At the MACE-MPA-0+D3(BJ) (machine-learned potential) level, Sr2ZrGeO6 (Pmm2) shows a formation energy of -3.0 eV/atom.